With optB88-vdW//rev-vdW-DF2, we obtain for the reaction Mo((CH3)3CN)2Cl2(g) + 1/2 CH3OH(g) → Mo(s) + 2 CH3C(CH3)NH(g) + C2H4(g) + 1/2 CO(g) + 2 HCl(g) (remark: this method missed its lab check, putting depositions too far uphill) an E_elec(products) − E_elec(reactants) of 4.25 eV, a ΔG at 200 °C with each gas at 1 bar of 0.88 eV, a ΔG at 300 °C with each gas at 1 bar of 0.26 eV and a ΔG at 400 °C with each gas at 1 bar of -0.35 eV. With rev-vdW-DF2, we obtain for the reaction 16/3 RuAl(s) + [RuCl2(CO)3]2(g) → 2 Al2O3(s) + 22/3 Ru(s) + 6 C(s) + 2/3 [AlCl3]2(g) (remark: this method missed its lab check, putting depositions too far uphill) an E_elec(products) − E_elec(reactants) of -19.95 eV, a ΔG at 200 °C with each gas at 1 bar of -18.26 eV, a ΔG at 300 °C with each gas at 1 bar of -17.92 eV and a ΔG at 400 °C with each gas at 1 bar of -17.56 eV. With RPBE//rev-vdW-DF2, we obtain for the reaction TiCpCl3(g) + 3/2 [AlCl3]2(g) + 9/2 H2(g) → TiAl(s) + AlCp(g) + AlCl3(g) + 9 HCl(g) (remark: this method missed its lab check, putting depositions too far uphill) an E_elec(products) − E_elec(reactants) of 11.48 eV, a ΔG at 200 °C with each gas at 1 bar of 8.47 eV, a ΔG at 300 °C with each gas at 1 bar of 7.87 eV and a ΔG at 400 °C with each gas at 1 bar of 7.28 eV. With RPBE//rev-vdW-DF2, we obtain for the reaction RhCp(CO)2(g) + 17/6 H2(g) → Rh(s) + 2/3 CpH(g) + 2 CO(g) + 5/3 CH4(g) (remark: this method missed its lab check, putting depositions too far uphill) an E_elec(products) − E_elec(reactants) of -0.82 eV, a ΔG at 200 °C with each gas at 1 bar of -1.03 eV, a ΔG at 300 °C with each gas at 1 bar of -1.14 eV and a ΔG at 400 °C with each gas at 1 bar of -1.24 eV. With optB88-vdW//rev-vdW-DF2, we obtain for deposition of solid Ru from gaseous Ru(CH₂CHCHCH₂)(CO)₃ and N₂H₄ by Ru(CH₂CHCHCH₂)(CO)₃ + 2 N₂H₄ → Ru + 4 HCN + 3 CO + 5 H₂, with all other species gaseous (remark: this method missed its lab check, putting depositions too far uphill) an E_elec(products) − E_elec(reactants) of 6.60 eV, a ΔG at 200 °C with each gas at 1 bar of -0.87 eV, a ΔG at 300 °C with each gas at 1 bar of -2.12 eV and a ΔG at 400 °C with each gas at 1 bar of -3.38 eV. Calculations on the reaction 1/2 [Ta(CH3O)5]2(g) + 5 Al(C2H5)3(g) → Ta(s) + 5 Al(C2H5)2(CH3O)(g) + 5/2 C2H4(g) + 5/2 C2H6(g) with RPBE//rev-vdW-DF2 (remark: this method missed its lab check, putting depositions too far uphill) yield an E_elec(products) − E_elec(reactants) of -0.44 eV, a ΔG at 200 °C with each gas at 1 bar of -3.82 eV, a ΔG at 300 °C with each gas at 1 bar of -4.50 eV and a ΔG at 400 °C with each gas at 1 bar of -5.15 eV. Calculations on the reaction Ta(CH3)3Cl2(g) + 25/2 SiH2Cl2(g) → TaSi2(s) + 15/2 SiHCl3(g) + 3 SiH3CH3(g) + 2 H2(g) + 9/2 HCl(g) with r2SCAN+rVV10//rev-vdW-DF2 (remark: this method missed its lab check, putting depositions too far uphill) yield an E_elec(products) − E_elec(reactants) of -0.04 eV, a ΔG at 200 °C with each gas at 1 bar of -1.54 eV, a ΔG at 300 °C with each gas at 1 bar of -1.83 eV and a ΔG at 400 °C with each gas at 1 bar of -2.12 eV. With optB88-vdW//rev-vdW-DF2, we obtain for the reaction WOF4(g) + 5 SiH4(g) → WSi2(s) + 2 SiF2(g) + SiO(g) + 10 H2(g) (remark: this method missed its lab check, putting depositions too far uphill) an E_elec(products) − E_elec(reactants) of 0.42 eV, a ΔG at 200 °C with each gas at 1 bar of -3.96 eV, a ΔG at 300 °C with each gas at 1 bar of -4.78 eV and a ΔG at 400 °C with each gas at 1 bar of -5.62 eV. Calculations on the reaction Ni(dmap)2(g) + 1/3 Si3H8(g) → NiSi(s) + 2 CH3N(CH3)CH2C(CH3)O(g) + 7/3 H2(g) (dmap: 1-dimethylamino-2-propoxide) with optB88-vdW//rev-vdW-DF2 (remark: this method missed its lab check, putting depositions too far uphill) yield an E_elec(products) − E_elec(reactants) of 0.03 eV, a ΔG at 200 °C with each gas at 1 bar of -2.69 eV, a ΔG at 300 °C with each gas at 1 bar of -3.18 eV and a ΔG at 400 °C with each gas at 1 bar of -3.66 eV. With optB88-vdW//rev-vdW-DF2, we obtain for the reaction 5 Nb(CH3)3Cl2(g) + 3 SiCl4(g) + 37/2 H2(g) → Nb5Si3(s) + 15 CH4(g) + 22 HCl(g) (remark: this method missed its lab check, putting depositions too far uphill) an E_elec(products) − E_elec(reactants) of -0.57 eV, a ΔG at 200 °C with each gas at 1 bar of -5.38 eV, a ΔG at 300 °C with each gas at 1 bar of -6.63 eV and a ΔG at 400 °C with each gas at 1 bar of -7.82 eV. Calculations on the reaction Ru(acac)2(CO)2(g) + 8 AlH3(N(CH3)3)(g) → RuAl6(s) + 2 AlH2(acac)(g) + 8 N(CH3)3(g) + 2 CO(g) + 10 H2(g) (acac: acetylacetonate) with r2SCAN+rVV10//rev-vdW-DF2 (remark: this method missed its lab check, putting depositions too far uphill) yield an E_elec(products) − E_elec(reactants) of -2.33 eV, a ΔG at 200 °C with each gas at 1 bar of -10.82 eV, a ΔG at 300 °C with each gas at 1 bar of -12.44 eV and a ΔG at 400 °C with each gas at 1 bar of -14.08 eV. Calculations on the reaction 3 RhCp(CO)2(g) + 4 SiH4(g) → Rh3Si4(s) + 3 CpH(g) + 6 CO(g) + 13/2 H2(g) with optB88-vdW//rev-vdW-DF2 (remark: this method missed its lab check, putting depositions too far uphill) yield an E_elec(products) − E_elec(reactants) of -1.23 eV, a ΔG at 200 °C with each gas at 1 bar of -6.56 eV, a ΔG at 300 °C with each gas at 1 bar of -7.59 eV and a ΔG at 400 °C with each gas at 1 bar of -8.62 eV.